Computed values

| compound | symmetry | functional | result |
|---|---|---|---|
| HgC3NH4Br2 | P-1 | r2SCAN+rVV10 | H–C nearest-neighbor distance 1.09 Å; N–C nearest-neighbor distance 1.33 Å; Hg–Br nearest-neighbor distance 2.51 Å |
| Ca2NiIr3As4 | P-4m2 | DFT (r2SCAN) | ρ 9.44 g/cc |
| Mg3Zn2In | P4/mmm | DFT (r2SCAN) | width of the hyperbolic frequency range 0.00 eV; mean imaginary part of the interband dielectric function from 800 to 2500 nm 40 |
| MnSnF6 | Fm-3m | hybrid DFT (HSE06) | theoretical direct gap Eg^dir 3.94 eV; theoretical band gap with SOC 3.94 eV |